r²SCAN+rVV10 run on InMnAgTe3 (Cm, monoclinic), at T = 300 K finished: 50% thermal conductivity accumulation frequency = 20 cm⁻¹, 90% thermal conductivity accumulation frequency = 57 cm⁻¹